First-principles data

- In3Pd2(01-11) (No. 164): r2SCAN γ_surf 0.9 J m⁻²
- Sn2IrCa(041) (No. 63): r2SCAN electron work function 3.7 eV
- Ge2Se3 (No. 166): G0W0@r²SCAN G0W0 quasiparticle lifetime of electrons 2 eV above the Fermi level 16.3 fs, mean free path for inelastic scattering of 2 eV electrons at the G0W0 level 7.2 nm, mean free path for inelastic scattering of 5 eV electrons at the G0W0 level 1.3 nm, τ_h at 2 eV (G₀W₀) 6.6 fs, hot-hole inelastic mean free path λ_h at 2 eV from one-shot GW 3.1 nm
- Al4SiC4 (P63mc): G0W0@r²SCAN computed lowest direct energy gap at the G0W0 level including spin–orbit interaction 2.92 eV, computed difference between the direct and fundamental band gaps (G0W0+SOC) 0.71 eV
- MgBaSbF (No. 129): r2SCAN net magnetization 0.0 μB/atom
- Ni2Co7(010) (No. 63): r2SCAN γ_surf 2.4 J m⁻²
- HgCd2Te3 (Cmc21): r²SCAN's bands fitted to HSE06's (with spin-orbit coupling) bandgap of the input band structure (HSE06 with SOC) 0.76 eV
- Al2Cu3Pd4(112) (No. 139): PBEsol electron work function 4.8 eV